DFT results

With r2SCAN+U, we obtain for EuCo2(AsO4)2 [R-3] a ρλ along the worst axis of 963 ×10⁻¹⁶ Ω m² and a degree of transport spin polarisation of -60 %.
With r2SCAN+rVV10, we obtain for Ho5Sb3 [P63/mcm] a ρλ along the worst axis of 32.4 ×10⁻¹⁶ Ω m² and a degree of transport spin polarisation of 12 %.
With r2SCAN, we obtain for RhCuGe2 [Pmc21] a ρλ along the worst axis of 44.8 ×10⁻¹⁶ Ω m².
With r2SCAN, we obtain for Y3Pt12Sb [P4/mmm] a ρλ along the worst axis of 27.9 ×10⁻¹⁶ Ω m².